{"compound": "Ba2CaTaO6", "space_group": "C2/m", "method": "r²SCAN", "computed band gap with spin-orbit coupling [eV]": 0.00}
{"compound": "Mn2VSn", "space_group": "Fm-3m", "method": "r²SCAN", "computed band gap with spin-orbit coupling [eV]": 0.00}
{"compound": "SrPt2ZnSi2", "space_group": "P-3m1", "method": "r²SCAN", "computed band gap with spin-orbit coupling [eV]": 0.00}
{"compound": "HfMn4In", "space_group": "F-43m", "method": "r²SCAN", "computed band gap with spin-orbit coupling [eV]": 0.00}
{"compound": "Li4PmTb3Te8", "space_group": "R-3m", "method": "HSE", "remark": "4f levels left out", "computed band gap with spin-orbit coupling [eV]": 1.17}
{"compound": "ThAgSn", "space_group": "P6_3/mmc", "method": "r²SCAN", "computed band gap with spin-orbit coupling [eV]": 0.00}
{"compound": "La2Pt2Zn15", "space_group": "R-3m", "method": "r²SCAN", "computed band gap with spin-orbit coupling [eV]": 0.00}
{"compound": "Au4SnGe2", "space_group": "C2/m", "method": "r²SCAN", "computed band gap with spin-orbit coupling [eV]": 0.00}
{"compound": "Y4PtTe2S", "space_group": "P2/m", "method": "r2SCAN+rVV10", "computed band gap with spin-orbit coupling [eV]": 0.00}
{"compound": "PdPt4Te8", "space_group": "R-3m", "method": "r2SCAN+rVV10", "computed band gap with spin-orbit coupling [eV]": 0.00}
{"compound": "AgMnI4", "space_group": "I-4", "method": "r2SCAN+U+rVV10", "computed band gap with spin-orbit coupling [eV]": 0.00}
{"compound": "Cu6WSiS8", "space_group": "P63mc", "method": "HSE", "computed band gap with spin-orbit coupling [eV]": 2.15}
{"compound": "PdPtTe3", "space_group": "R-3", "method": "r2SCAN+rVV10", "computed band gap with spin-orbit coupling [eV]": 0.00}
{"compound": "Ca2Pt2Ge", "space_group": "Fdd2", "method": "r²SCAN", "computed band gap with spin-orbit coupling [eV]": 0.00}
{"compound": "Sr10N5Br4Cl", "space_group": "R-3m", "method": "HSE", "computed band gap with spin-orbit coupling [eV]": 2.89}
{"compound": "Sr2Ag4GeSb3", "space_group": "P-4m2", "method": "r2SCAN+rVV10", "computed band gap with spin-orbit coupling [eV]": 0.00}